DFT-LDA run on Ge₂SeTe, 2D form (remark: doubtful) finished: electron affinity = 3.78 eV
PBEsol+SOC run on yttrium(III) iodide, 2D form finished: electron affinity = 3.82 eV
mTASK run on WMoS₃Se, 2D form, uniaxially strained in-plane by +2%, normal to a shortest lattice vector (remark: doubtful) finished: electron affinity = 4.09 eV
r2SCAN meta-GGA run on Zr₃TeSeS₄, 2D form finished: electron affinity = 5.11 eV
HSE06 hybrid DFT run on ZrSnSSe₃, 2D form, uniaxially strained in-plane by +2%, normal to a shortest lattice vector (remark: doubtful) finished: electron affinity = 5.67 eV
DFT (PBEsol) run on GeBiSbS₄, 2D form finished: electron affinity = 5.10 eV
HSE06 hybrid DFT run on InBr3, sheet finished: electron affinity = 3.96 eV
PBEsol+U run on chromium(III) oxide chloride, 2D form, uniaxially strained in-plane by +0.5%, normal to a shortest lattice vector finished: electron affinity = 5.13 eV
HSEsol run on Na₂BrI, 2D form, cell parameters taken from Ag₂BrI (remark: doubtful) finished: electron affinity = 2.34 eV
r2SCAN meta-GGA run on Ge2Bi2Se5, sheet, +0.5% biaxial strain in its plane finished: electron affinity = 4.83 eV
r2SCAN meta-GGA run on CeNI, 2D form finished: electron affinity = 4.93 eV
r2SCAN meta-GGA run on CdSn₅O₆, 2D form, biaxial strain ε_∥ = +0.8% (remark: doubtful) finished: electron affinity = 3.17 eV